Compound	Symmetry	Case	Functional	Remark	Result
hexagonal LaCu₂	P6/mmm, hexagonal	-	DFT (PBEsol)	not checked against measurements	ρ₀λ product along a (constant mean free path approximation) 9.58 ×10⁻¹⁶ Ω m²; ρλ along the c axis at constant λ 15.6 ×10⁻¹⁶ Ω m²; direction-averaged ρ₀λ product (constant mean free path approximation) 11.0 ×10⁻¹⁶ Ω m²
Al(Me-amd)(CH3) adsorbed on Al/Sc-terminated Al3Sc(111)	-	Me-amd: N,N'-dimethylacetamidinate	rev-vdW-DF2	-	internal C-C bond length of the adsorbate 1.49 Å
gas-phase dissociative electron attachment e⁻ + MoCp(CO)(NO) → MoCp(NO)⁻ + CO	-	-	PBE0-D3(BJ)//ωB97X-D3(BJ)	not checked against measurements; the double hybrid and the other functionals disagree	thermochemical reaction threshold ΔE(0 K) 0.89 eV
interface between bcc Mo(110) and fcc Cu(111) containing 7.8 nitrogen atoms per square nanometer	-	from bottom to top, interface supercell of 11:14 surface cells, strain no more than 1.7%, close-packed rows 4° off those of the crystal before	DFT (r2SCAN)	this method missed its lab check; an idealized interface	W_sep (weakest cleavage plane) 2.03 J/m^2
amorphous InGaZnO₄ cooled from the melt at 270 K/ps	-	O atom (bonded to 2 In and 1 Ga; to 2 In, 1 Ga and 1 Zn without the defect; 2.10 Å from the defect) at interstitial H (charge +1; as a hydroxyl; nearest metals Zn at 2.5 Å, Ga at 2.6 Å, In at 2.6 Å, Zn at 2.9 Å and In at 3.1 Å)	DFT (r2SCAN)	such values missed their lab check; a learned potential made the glass	¹⁷O NMR quadrupolar coupling parameter C_Q 3.86 MHz; asymmetry η_Q of the quadrupole coupling tensor 0.12
loss of CO from gas-phase Mo(CO)₄(OH₂)⁺ to form Mo(CO)₃(OH₂)⁺	-	-	ωB97M-V//ωB97X-D3(BJ)	not checked against measurements; far from the other functionals	reaction energy for dissociation at 0 K 1.34 eV
slab model of the monoclinic Hf₀.₅Zr₀.₅O₂ (111) surface (P21/c, free-standing, 8 cation layers)	-	Hf/Zr alternating plane by plane, after adsorption of 4 H₂O per side per 49 Å² cell	r2SCAN+rVV10	not checked against measurements; sensitive to the arrangement of H	interlayer spacing between cation layers 1 and 2 (numbered from the surface with the higher vacuum level) 2.830 Å; interlayer spacing between cation layers 2 and 3 (numbered from the surface with the higher vacuum level) 2.830 Å; interlayer spacing between cation layers 3 and 4 (numbered from the surface with the higher vacuum level) 2.826 Å; interlayer spacing between cation layers 4 and 5 (numbered from the surface with the higher vacuum level) 2.826 Å; interlayer spacing between cation layers 5 and 6 (numbered from the surface with the higher vacuum level) 2.826 Å; interlayer spacing between cation layers 6 and 7 (numbered from the surface with the higher vacuum level) 2.828 Å
(110)-oriented 180° domain wall in tetragonal BaTiO₃	-	-2% epitaxial strain, polar axis along the film normal	DFT (PBEsol)	not checked against measurements	DW energy 26.7 mJ/m²; domain-wall migration barrier per unit area 60.7 mJ/m²; polarization change from one side of the DW to the other 93.8 μC cm⁻²
Al3Ni	Pnma	averaged over orientations, single crystal with fully diffuse surfaces	r2SCAN + a Boltzmann size-effect model	not checked against measurements; its bulk resistivity comes from a calculation that missed its lab check	ρ_film (5 nm, 295 K) 29.2 μΩ-cm; ρ_film (10 nm, 295 K) 21.8 μΩ-cm; ρ_film (20 nm, 295 K) 17.7 μΩ-cm; ρ_film (50 nm, 295 K) 15.2 μΩ-cm
diamond cubic Si	Fd-3m	Al on Si's site next to N on Si's site, charge 0, C3v symmetry	HSE06 at r2SCAN's lattice	-	mean bond length d_N–Si from the defect N to its 3 nearest Si atoms (64-atom host supercell, 1×1×1 k-mesh) 1.974 Å; Al–N bond length at the defect (64-site supercell, single k-point) 2.132 Å
N on O's site in amorphous In-Ga-Zn oxide (In:Ga:Zn = 5:1:3)	-	at an O site originally bonded to Zn at 1.99 Å, In at 2.05 Å, In at 2.09 Å, Fermi level at the conduction band minimum, against ½N2 and ½O2	HSE06 (relaxed in HSE06)	a learned potential made the glass; not checked against measurements, and a related check on crystals missed; one site in one model	energy of formation for charge state +1 5.70 eV; energy of formation for charge state 0 4.55 eV; energy of formation for charge state -1 4.63 eV
unmodified WO₃(001) in the monoclinic phase	-	ordered monolayer of the thiol C11H24S (R-SH → RS* + H*, R = undecyl, H* on a surface anion)	r2SCAN+rVV10 on rev-vdW-DF2 geometries	this kind of calculation missed its lab check; at one density or more, protons moved, so the layer isn't quite the equation's product	surface coverage giving the lowest energy per molecule, out of 1.84 and 3.69 3.69 molecules/nm²
dangling bond on an N atom bonded to three Ga, near the Al₂O₃–Al₀.₂₅Ga₀.₇₅N(0001) interface	-	1.0 Å into the Al0.25Ga0.75N from interface 2, the N face, (000-1), of Al0.25Ga0.75N against Al2O3, total charge +1, reaction: among the atoms of N-H + H on an anion, a step that breaks N-H and O-H and forms N-H and O-H	DFT (r2SCAN)	one path at one site in one model; a more direct path may be much lower; a higher saddle may be missing; not checked against measurements	forward activation energy 2.18 eV; reverse energy barrier 2.18 eV
carbon-depositing step CCN* → CN* + C* on silicon-terminated TaSi₂(101̄2)	-	-	rev-vdW-DF2	this method missed its lab check; the surface itself rearranges	E_TS − E_IS, with the adsorbed reactant as initial state 1.32 eV
hexagonal Al₅W	P6₃22, hexagonal	Al-rich by 0.2 at.%	RPBE + transition-state theory with r2SCAN vibrations	the same calculation in r2SCAN missed its lab check on diffusion in compounds; a lower path may exist	Arrhenius activation energy of the basal-plane mass-transport diffusion coefficient of W (not the tracer coefficient) at 300 °C 4.66 eV; log10 of the mass-transport (not tracer) diffusion coefficient of W in cm²/s at 100 °C in the basal plane -65.1; log10 of the mass-transport (not tracer) diffusion coefficient of W in cm²/s at 300 °C in the basal plane -43.2; log10 of the mass-transport (not tracer) diffusion coefficient of W in cm²/s at 400 °C in the basal plane -37.1
reaction Zr(N(CH3)2)4* → Zr(CH3NCH2)(N(CH3)2)3* + H* on Si-terminated ZrSi2(021) (axes c < a < b)	-	-	optB88-vdW//rev-vdW-DF2	the same calculation in rev-vdW-DF2 missed its lab check	E_TS − E_IS, with the adsorbed reactant as initial state 1.05 eV; apparent activation energy relative to the gas-phase reactant -1.30 eV
amorphous In-Ga-Zn-O (In:Ga:Zn = 3:1:2)	-	In atom (bonded to 5 O and 1 H; to 6 O without the defect; 1.96 Å from the defect) at an O vacancy holding one H (charge +1; as H on metal; the missing O was bonded to 2 In, 1 Ga and 1 Zn; nearest metals Zn at 1.8 Å, In at 2.0 Å, In at 2.1 Å, Ga at 2.8 Å and Ga at 3.5 Å)	DFT (r2SCAN)	not checked against measurements; a learned potential made the glass; without the cell's charged background, about 0.2 eV higher per unit of positive charge; with the core hole its sign may differ	initial-state chemical shift of the In 1s binding energy from its mean in the defect-free film 1.00 eV; initial-state chemical shift of the In 1s XPS binding energy from the same atom's defect-free value 0.12 eV
MoSi2	I4/mmm	Fe on Si's site	DFT (r2SCAN)	not checked against measurements	ΔE_f relative to the most stable Fe site (Mo-rich limit set by E_f = 0 for a native defect) 0.00 eV; ΔE_f relative to the most stable Fe site (Si-rich limit set by E_f = 0 for a native defect) 5.39 eV; formation energy relative to the most stable Fe site, at the midpoint of the chemical potential range 0.96 eV
selenium adatom on free-standing monolayer hexagonal BN	-	-	r2SCAN+rVV10	not checked against measurements	ΔH_f (neutral, Δμ_Se = 0, bulk Se reference) 2.23 eV
reaction Ru(tmm)(CO)3(g) + 2 O3(g) → Ru(s) + 2 CO2(g) + 5 CO(g) + 3 H2(g)	-	tmm: trimethylenemethane	r2SCAN+rVV10//rev-vdW-DF2	this method missed its lab check, putting depositions too far uphill	electronic energy of reaction -10.05 eV; ΔG at 200 °C with each gas at 1 bar -15.38 eV; ΔG at 300 °C with each gas at 1 bar -16.34 eV; ΔG at 400 °C with each gas at 1 bar -17.30 eV
Ge(100)-(2×1), with one H on each dimer atom	-	etch step (*Ge)GeF3 + HF(g) + H2O(g) → *GeH + GeF4(g) + H2O(g) (HF breaking the last Ge-Ge back bond, with H2O as the proton's relay; once the site has reacted with 2 HF), 1.28 nm² cell	r2SCAN+rVV10	this method missed its lab check on barriers; may include the relief of strain in an etched pit	E(TS) − E(adsorbed products) 1.05 eV
gas-phase reaction Ti(OMe)3(OtBu) → Ti(OH)(OMe)3 + Me2C=CH2	-	-	CCSD(T)//PBE0-D3(BJ)	not checked against measurements	reaction enthalpy change, ΔH_rxn (298 K) 77.8 kJ mol⁻¹
tetragonal (P42/nmc) ZrO2 with Gd on 6.25% of the cation sites and Nb on 6.25% of the cation sites	-	stress-free, one quasi-random Zr28Gd2Nb2O64 cell	r2SCAN+rVV10	-	ECN of O 3.2; average bond length of O 2.146 Å
substitution of C₂F₃O₂⁻ for H₂O in aqueous [Fe(H₂O)₆]³⁺ to form [Fe(C₂F₃O₂)(H₂O)₅]²⁺	-	ligand, in any protonation state: trifluoroacetate	ωB97M-V/SMD//B3LYP-D4 with no outer waters	this method missed its lab check; the method's mean absolute error on like measurements is 8.1 log units	log10 of the complex formation constant at 25 °C 7.2; ΔG° of reaction at 25 °C -41.3 kJ mol⁻¹